DFT results

We ran r2SCAN meta-GGA on Ca8In2Ge (C2/m) and found that its indium electric field gradient (V$_{zz}$) is -8.53 ×10²¹ V/m², its EFG asymmetry (In) is 0.67, its magnitude of C$_{Q}$(In) is 159 MHz, its highest-frequency In NQR line is 25.5 MHz, its germanium electric field gradient (V$_{zz}$) is -4.54 ×10²¹ V/m² and its EFG asymmetry (Ge) is 0.17.
When Y2ScZn (P4mm) is calculated with r2SCAN meta-GGA, the scandium electric field gradient (V$_{zz}$) is 0.76 ×10²¹ V/m², the EFG asymmetry (Sc) is 0.44, the magnitude of C$_{Q}$(Sc) is 4.03 MHz, the highest-frequency Sc NQR line is 0.847 MHz, the zinc electric field gradient (V$_{zz}$) is -0.76 ×10²¹ V/m² and the EFG asymmetry (Zn) is 0.33.